Simulation summary

With r²SCAN-D4//PBE0-D3(BJ), we obtain for the gas-phase reaction ZrI4 + H2O → ZrI3(OH) + HI (remark: not checked against measurements) an enthalpy change of the reaction at 298 K of 3.9 kJ mol⁻¹.

Calculations on the gas-phase reaction SnCl4 + H2S → SnCl3(SH) + HCl with r²SCAN-D4//PBE0-D3(BJ) (remark: not checked against measurements) yield an enthalpy change of the reaction at 298 K of 17.4 kJ mol⁻¹.

Calculations on the gas-phase reaction WCl5 + Si(OCH3)(OSiH3)3 → W(OSi(OSiH3)3)Cl4 + CH3Cl (second reactant: a molecular model of a methoxy group; surface modeled: silica) with PBE0-D3(BJ)//ωB97X-D3(BJ) (remark: not checked against measurements; strong spin-orbit coupling is left out) yield a ΔH of reaction at 298 K of -72.0 kJ mol⁻¹.

With r²SCAN-D4//ωB97X-D3(BJ), we obtain for the gas-phase abstraction Ru(dmbd)(CO)3 + NH2 → Ru(CH3C(CH2)C(CH2)CH2)(CO)3 + NH3 (dmbd: 2,3-dimethylbutadiene) (remark: the same calculation in ωB97M-V missed its lab check on transition metals' reaction enthalpies) a ΔH of reaction at 298 K of -62.5 kJ mol⁻¹.